DFT results

| crystal | case | functional | shortest bond between an Rh atom of the adsorbate and an Rh atom of the surface [Å] | d(O_ads–Rh_surf), shortest [Å] | length of the longest Rh-C bond within the adsorbed species [Å] | longest C-C bond length in the adsorbate [Å] | r(Rh–O) within the adsorbate [Å] |
|---|---|---|---|---|---|---|---|
| RhO(cod) adsorbed on Rh(100) | cod: 1,5-cyclooctadiene | rev-vdW-DF2 | 2.63 | 1.99 | 2.21 | 1.54 | 2.08 |